Computed values

We ran r²SCAN on a single interstitial Zn atom in a-Na2Si2O5 (q = +1, ensemble mean over amorphous models, lowest-energy site in each) (remark: this method missed its lab check; a learned potential made the glass) and found that its separation of the zinc atom from its closest neighbor is 2.00 Å.

We ran GGA-PBEsol on zinc replacing tantalum at the pure screw (1/2)⟨111⟩ dislocation in Ta (space group Im-3m, #229) (dislocation with b = 1/2⟨111⟩ lying along ⟨111⟩, defect–image distance 8.5 Å along the line) and found that its shortest bond length of Zn at the dislocation core is 2.73 Å, its Löwdin Q(Zn), core site is 1.12 e, its core-centre distance of the minimum-energy site is 3.0 Å and its Voronoi excess volume of its most favourable core site before segregation is 0.6 %.